DFT results

r2SCAN ΔSCF gives the H-H pair (H$_\text{i}$–H$_\text{i}$) in cuprite Cu$_{2}$O (charge 0, atom: Cu with 1 H at 1.56 Å, 1 O at 1.86 Å and 1 Cu at 2.44 Å, 1.6 Å from the defect) (remark: such values missed their lab check, which had only other elements) a Cu 2p core-electron binding energy shift (ΔCEBE) relative to the pristine lattice of 0.54 eV, an initial-state Cu 2p binding-energy shift with respect to the pristine crystal of 0.43 eV and a final-state contribution to the Cu 2p core-level shift relative to the perfect crystal of 0.11 eV.